1. CrSiAsO (P4/nmm): r2SCAN first-neighbor distance r(Cr–O) 2.04 Å, first-neighbor distance r(Si–As) 2.46 Å
2. Ti2Sn3O10 (Cmm2): r2SCAN energy above the ground-state hull 32 meV per atom, energy of cohesion 5.59 eV atom⁻¹, ρ_calc 5.93 g cm⁻³, formation energy per atom including spin-orbit coupling -2.415 eV atom⁻¹
3. BaSr2Te3 (P-3m1): r²SCAN+rVV10 first-neighbor distance r(Sr–Te) 3.35 Å, first-neighbor distance r(Ba–Te) 3.47 Å
4. Sr2LuNbO6 (P21/c): HSE06 ε_∞ 4.06, optical index n 2.01, optical birefringence 0.008, sub-bandgap reflectance 0.113, α_e 16.6 Å³ per formula unit
5. BaIn2P2 (P21/m): r²SCAN+SOC (remark: The undoped crystal's own electrons and holes change the coefficient by 10 μV/K or more up to 10¹⁹ per cm³ at 900 K, and the second set's often at heavier doping and lower temperature too. Those values hang on the gap, and on giving electrons and holes the same relaxation time. r2SCAN usually makes a gap too narrow. HSE06 gives these bands a gap of 0.96 eV) σ/τ (undoped, best-conducting axis, 600 K) 0.011 ×10¹⁸ per Ω m s, σ/τ (undoped, best-conducting axis, 900 K) 0.19 ×10¹⁸ per Ω m s, relaxation-time-normalized conductivity at 600 K (undoped, second-highest principal value) 0.0051 ×10¹⁸ per Ω m s, relaxation-time-normalized conductivity at 900 K (undoped, second-highest principal value) 0.078 ×10¹⁸ per Ω m s, lowest principal conductivity over scattering time at 600 K without doping 0.0012 ×10¹⁸ per Ω m s, lowest principal conductivity over scattering time at 900 K without doping 0.019 ×10¹⁸ per Ω m s
6. HfTi2N3 (Immm): r2SCAN Tc with μ* = 0.10 14 K, Tc with μ* = 0.16 8.4 K
7. BaGdAgS3 (Cmcm), 600 K: r²SCAN+rVV10 cubic anharmonicity of the forces at classical thermal amplitudes as a percentage of the harmonic term 28, percentage contribution of four-phonon processes to the scattering of heat-carrying phonons 20, percentage contribution of tunneling to thermal conductivity 15
8. BaLaAgS3 (Pnma): r²SCAN+rVV10 √⟨u²⟩ per Cartesian component for Ag at 0 K 0.045 Å, √⟨u²⟩ per Cartesian component for Ba at 0 K 0.042 Å, √⟨u²⟩ per Cartesian component for La at 0 K 0.036 Å, √⟨u²⟩ per Cartesian component for S at 0 K 0.053 Å
9. Hg3AsS4Cl (P63mc): r2SCAN ε_∞ 6.55, lattice contribution to the static dielectric constant 10.2, optical index n 2.56, optical birefringence 0.562, sub-bandgap reflectance 0.192, α_e 35.1 Å³ per formula unit
10. manganese iron cyclotetraphosphate (MnFeP4O12) (C2/c): r²SCAN+U √⟨u²⟩ per Cartesian component for Mn at 0 K 0.045 Å, √⟨u²⟩ per Cartesian component for Fe at 0 K 0.043 Å, √⟨u²⟩ per Cartesian component for P at 0 K 0.042 Å, √⟨u²⟩ per Cartesian component for O at 0 K 0.062 Å
11. Ba5Ru2O10 (C2221): r2SCAN magnetic moment 0.0 μB/atom
12. TaSe3 (P21/m): r²SCAN+SOC (remark: The undoped crystal's own electrons and holes change the coefficient by 10 μV/K or more up to 10²⁰ per cm³ at 300 K, up to 10²¹ at 600 K and up to 10²¹ at 900 K, and the second set's often at heavier doping and lower temperature too. Those values hang on the overlap, and on giving electrons and holes the same relaxation time. r2SCAN can close a real gap. HSE06 gives these bands no gap) undoped conductivity σ divided by scattering time τ at 300 K 13 ×10¹⁸ per Ω m s, undoped conductivity σ divided by scattering time τ at 600 K 17 ×10¹⁸ per Ω m s, undoped conductivity σ divided by scattering time τ at 900 K 19 ×10¹⁸ per Ω m s
13. Nb4AuIn (Cmmm): r2SCAN energy below which phonons contribute half of the electrical resistivity at 77 K 17 meV
14. CaHgO2 (R-3m): r2SCAN first-neighbor distance r(Hg–O) 1.97 Å, first-neighbor distance r(Ca–O) 2.36 Å
15. Al5O3N3 (Pmm2), 600 K: r2SCAN median phonon mean free path for heat conduction 40 nm, median speed of heat-carrying phonons 4.7 km/s, κ-weighted median phonon relaxation time 7.8 ps
16. PdSnS (P213): r2SCAN largest ω_LO among the polar modes 296 cm-1